We ran r2SCAN meta-GGA on the selenium–fluorine complex (Se<sub>Si</sub>–F<sub>i</sub>) in diamond cubic Si (charge +1, C1 symmetry, local vibrational mode: the only one, mainly a stretch of Si-F) and found that its harmonic wavenumber ν̃ is 817 cm-1, its vibrational wavenumber in the harmonic approximation using a cell with 64 sites and a single k point is 824 cm-1 and its ω<sub>harm</sub> (²⁸Si → ³⁰Si at one Si 1.62 Å from defect F) is 807 cm-1.